| Formula | Case | Theory | Remark | Result |
|---|---|---|---|---|
| gaseous TaHF4 | name: tetrafluorohydridotantalum | PBE0-D3(BJ)//ωB97X-D3(BJ) | not checked against measurements | vertical ionization potential 12.69 eV; adiabatic ionization energy (rearranged cation) 10.10 eV; E(neutral) − E(anion) with both at the neutral equilibrium geometry 0.40 eV; adiabatic EA 1.10 eV; E(neutral) − E(anion) at the anion's equilibrium geometry 2.18 eV |
| gaseous FeMe | name: methyliron | B2GP-PLYP-D3(BJ)//ωB97X-D3(BJ) | not checked against measurements; spin-contaminated | vertical ionization potential 6.84 eV; adiabatic ionization potential 6.84 eV; E(neutral) − E(anion) with both at the neutral equilibrium geometry 0.76 eV; adiabatic EA 0.85 eV; E(neutral) − E(anion) at the anion's equilibrium geometry 0.89 eV |
| gaseous Ga(iPr) | name: isopropylgallium | B2GP-PLYP-D3(BJ)//ωB97X-D3(BJ) | - | vertical ionization potential 7.31 eV |
| gaseous SiCl3(Me-amd) | name: trichloro(N,N'-dimethylacetamidinato)silane | r2SCAN-D4//ωB97X-D3(BJ) | not checked against measurements | vertical ionization potential 8.59 eV; adiabatic ionization potential 8.21 eV; adiabatic EA 0.44 eV; E(neutral) − E(anion) at the anion's equilibrium geometry 1.76 eV |
| gaseous Al(NEtMe)3 | name: tris(ethylmethylamido)aluminium | r2SCAN-D4//ωB97X-D3(BJ) | this method's mean absolute error is over its lab check's limit | vertical ionization potential 7.02 eV |
| gaseous ScCl3(CO) | name: carbonyltrichloroscandium | CCSD(T)//ωB97X-D3(BJ) | not checked against measurements | vertical ionization potential 11.45 eV; adiabatic ionization potential 10.73 eV; E(neutral) − E(anion) with both at the neutral equilibrium geometry 0.87 eV; adiabatic EA 1.77 eV; E(neutral) − E(anion) at the anion's equilibrium geometry 2.41 eV |
| gaseous NCl2 | name: nitrogen dichloride | r2SCAN-D4//ωB97X-D3(BJ) | not checked against measurements | vertical ionization potential 10.17 eV; adiabatic ionization potential 10.06 eV; E(neutral) − E(anion) with both at the neutral equilibrium geometry 1.39 eV; adiabatic EA (anion relaxes to weakly associated fragments) 2.12 eV; VDE of the anion (dissociated into weakly bound fragments) 3.99 eV |
| gaseous Ir(NH3) | name: ammineiridium | r2SCAN-D4//ωB97X-D3(BJ) | not checked against measurements | vertical ionization potential 6.89 eV; adiabatic ionization potential 6.93 eV; adiabatic EA (anion relaxes to weakly associated fragments) 0.90 eV; VDE of the anion (dissociated into weakly bound fragments) 1.77 eV |
| gaseous InH2(SiMe3) | name: dihydrido(trimethylsilyl)indium | PBE0-D3(BJ)//ωB97X-D3(BJ) | not checked against measurements | vertical ionization potential 8.42 eV; adiabatic ionization potential (cation consists of loosely bound fragments) 6.48 eV; E(neutral) − E(anion) with both at the neutral equilibrium geometry 0.50 eV; adiabatic EA 0.71 eV; E(neutral) − E(anion) at the anion's equilibrium geometry 1.24 eV |
| gaseous Ge(allyl)Cl3 | name: (allyl)trichlorogermane | r2SCAN-D4//ωB97X-D3(BJ) | not checked against measurements | vertical ionization potential 9.51 eV; adiabatic ionization potential 9.02 eV; adiabatic EA 1.52 eV; E(neutral) − E(anion) at the anion's equilibrium geometry 3.14 eV |
| gaseous GaMe2(StBu) | name: (tert-butanethiolato)dimethylgallium | ωB97M-V//ωB97X-D3(BJ) | not checked against measurements | vertical ionization potential 8.64 eV; adiabatic ionization potential 8.10 eV; adiabatic EA 0.16 eV; E(neutral) − E(anion) at the anion's equilibrium geometry 1.22 eV |
| gaseous Al(acac) | name: (acetylacetonato)aluminium | CCSD(T)//ωB97X-D3(BJ) | not checked against measurements | vertical ionization potential 7.32 eV; adiabatic ionization potential 6.82 eV; E(neutral) − E(anion) with both at the neutral equilibrium geometry 0.30 eV; adiabatic EA 0.73 eV; E(neutral) − E(anion) at the anion's equilibrium geometry 1.02 eV |
| gaseous SiEt4 | name: tetraethylsilane | r2SCAN-D4//ωB97X-D3(BJ) | not checked against measurements | vertical ionization potential 8.95 eV; adiabatic ionization potential 8.34 eV |
| gaseous ZnMe2(OMe2) | name: (dimethyl ether)dimethylzinc | B2GP-PLYP-D3(BJ)//ωB97X-D3(BJ) | not checked against measurements | vertical ionization potential 8.71 eV; adiabatic ionization potential 7.84 eV |
| gaseous TaCl4(SMe) | name: tetrachloro(methanethiolato)tantalum | r2SCAN-D4//ωB97X-D3(BJ) | not checked against measurements | vertical ionization potential 9.53 eV; adiabatic ionization potential 8.67 eV; E(neutral) − E(anion) with both at the neutral equilibrium geometry 2.00 eV; adiabatic EA 2.29 eV; E(neutral) − E(anion) at the anion's equilibrium geometry 2.50 eV |
| gaseous Mo(CO)5 | name: pentacarbonylmolybdenum | PBE0-D3(BJ)//ωB97X-D3(BJ) | - | vertical ionization potential 8.52 eV; adiabatic ionization potential 8.30 eV |
| gaseous TaCl(OEt) | name: chloro(ethoxo)tantalum | B2GP-PLYP-D3(BJ)//ωB97X-D3(BJ) | not checked against measurements; a ground state's spin is unsure | vertical ionization potential 7.23 eV; adiabatic ionization potential 7.01 eV; E(neutral) − E(anion) with both at the neutral equilibrium geometry 0.76 eV; adiabatic EA 0.84 eV; E(neutral) − E(anion) at the anion's equilibrium geometry 1.13 eV |
| gaseous TeCl(OiPr) | name: chloro(isopropoxo)tellurium | B2GP-PLYP-D3(BJ)//ωB97X-D3(BJ) | not checked against measurements | vertical ionization potential 8.28 eV; E(neutral) − E(anion) with both at the neutral equilibrium geometry 0.35 eV; adiabatic EA 1.95 eV; E(neutral) − E(anion) at the anion's equilibrium geometry 3.21 eV |
| gaseous GaCl(NH2) | name: amidochlorogallium | CCSD(T)//ωB97X-D3(BJ) | not checked against measurements | vertical ionization potential 8.72 eV; adiabatic ionization potential 7.46 eV; E(neutral) − E(anion) with both at the neutral equilibrium geometry 1.76 eV; adiabatic EA 2.32 eV; E(neutral) − E(anion) at the anion's equilibrium geometry 2.93 eV |
| gaseous Ru(C2Me2)(CO)3 | name: (2-butyne)tricarbonylruthenium | B2GP-PLYP-D3(BJ)//ωB97X-D3(BJ) | not checked against measurements | vertical ionization potential 8.81 eV; adiabatic ionization potential 7.66 eV; E(neutral) − E(anion) with both at the neutral equilibrium geometry 0.80 eV; adiabatic EA 1.35 eV; E(neutral) − E(anion) at the anion's equilibrium geometry 1.74 eV |
| gaseous Al(vinyl)Cl2 | name: dichloro(vinyl)aluminium | ωB97M-V//ωB97X-D3(BJ) | not checked against measurements | vertical ionization potential 10.72 eV; adiabatic ionization potential 9.79 eV; adiabatic EA 0.75 eV; E(neutral) − E(anion) at the anion's equilibrium geometry 1.84 eV |
| gaseous AlHMeCl | name: chlorohydrido(methyl)aluminium | CCSD(T)//ωB97X-D3(BJ) | - | vertical ionization potential 10.76 eV; adiabatic ionization potential 9.89 eV |
| gaseous TaClBr3 | name: tribromochlorotantalum | r2SCAN-D4//ωB97X-D3(BJ) | not checked against measurements | vertical ionization potential 7.12 eV; adiabatic ionization potential 6.82 eV; E(neutral) − E(anion) with both at the neutral equilibrium geometry 1.69 eV; adiabatic EA 1.92 eV; E(neutral) − E(anion) at the anion's equilibrium geometry 2.27 eV |
| gaseous MnO2F | name: fluorodioxomanganese | PBE0-D3(BJ)//ωB97X-D3(BJ) | not checked against measurements; the double hybrid and the other functionals disagree; a ground state's spin is unsure | vertical ionization potential 11.74 eV; adiabatic EA 3.34 eV |